DFT results

formula & space group & case & theory & remark & result \\
\hline
orthorhombic MgN$_{2}$Sn (120) surface & - & - & r2SCAN+rVV10 & - & surface energy 1.92 J/m2 \\
Cu$_{4}$Ge$_{2}$Y (211) surface & P4$_{2}$/mnm & - & r²SCAN & on (211), O next to Y, H to Ge and Y & barrier to splitting adsorbed H2O in r2SCAN 0.71 eV; transition-state energy for splitting H2O in r2SCAN -0.374 eV \\
Hf3BN2 & Immm & interstitial Cl & r²SCAN & - & change of the cell's net moment with one Cl atom added 0.00 μB \\
F$_{5}$K$_{2}$Pd & P4/mmm & - & r2SCAN+rVV10 & - & density 3.40 g/cm³; energy above competing phases 37 meV/atom; cohesive energy 3.69 eV/atom \\
Fe$_{8}$Mn (310) surface & I4/mmm & - & r²SCAN & - & work function 4.02 eV \\
H$_{3}$NaO$_{6}$Rb$_{2}$Se & R3 & spin-paired calculation & r²SCAN & - & volume 12.4 Å³/atom \\
CdMg$_{2}$Se$_{3}$ & Cc & - & the study of doping limits (r2SCAN+rVV10, against HSE06's band edges) & - & n-type doping limit below the conduction-band bottom -0.30 eV; p-type doping limit above the valence-band top 0.25 eV \\
C$_{2}$CrTi & P6$_{3}$/mmc & - & r2SCAN+rVV10 & - & bulk modulus 265 GPa \\
AlTa$_{8}$ & R-3 & - & r²SCAN & - & volume 17.8 Å³/atom \\
Ga$_{6}$O$_{11}$Sr$_{2}$ & Pnnm & - & HSE06 & - & formation energy -2.22 eV/atom \\
h-AsRuZr & - & - & r²SCAN & - & elongation of the equilibrium shape 1; flatness of the equilibrium shape 1.069; share of the equilibrium shape on its main form of face 74 %; mean surface energy of the equilibrium shape 1.53 J/m²; formation energy of a 5 nm particle -0.742 eV per atom; sphericity of the equilibrium shape 0.92 \\
AlTa2O6 & P42/mnm & (110) surface & r2SCAN+rVV10 & - & ionization potential 4.58 eV \\
hexagonal Sn$_6$Mn$_6$Sm(11$\bar{2}$0) slab & P6/mmm, no. 191 & - & RPBE & - & work function 3.79 eV \\
Ba$_{2}$Hf$_{6}$O$_{16}$Th & R-3 & - & r²SCAN & - & formation energy -3.69 eV/atom \\
KNb3O8 & P21/m & - & r²SCAN & - & electronic permittivity by r2SCAN 3.50 \\
CuGa$_{2}$Li$_{2}$ & R-3m & - & r²SCAN & - & mean energy of a set of vacancies 0.22 eV \\
AsCa$_{3}$P$_{2}$Pd$_{2}$ & Cmcm & - & r²SCAN & - & formation energy -1.16 eV/atom \\
Mn$_{5}$O$_{8}$V & C2/m & - & r2SCAN+U & - & density 4.65 g/cm³; energy above competing phases -4 meV/atom \\
ordered ZrGe$_{0.875}$Si$_{0.125}$O$_{4}$ & I-4 & - & HSE06 & - & density 5.96 g/cm³; energy above competing phases 12 meV/atom \\
La$_{4}$Ru & I4$_{1}$/amd & - & r²SCAN & - & calculated band gap 0.00 eV \\
CaLa$_{2}$Te$_{4}$ & I-42d & - & r2SCAN+rVV10 & - & formation energy -1.88 eV/atom \\
As$_{2}$Rb$_{2}$Sn & Ibam & - & the study of doping limits (r2SCAN+rVV10, against HSE06's band edges) & - & n-type doping limit below the conduction-band bottom -0.26 eV; p-type doping limit above the valence-band top -0.27 eV; lower doping limit -0.27 eV \\
Au$_{3}$Co$_{2}$Hf$_{3}$ & P4/mmm & - & r²SCAN & - & volume 17.3 Å³/atom \\
ordered Mg$_{0.75}$Zn$_{0.25}$O & Pm-3m & - & r²SCAN & - & magnetic moment 0.00 μB/atom \\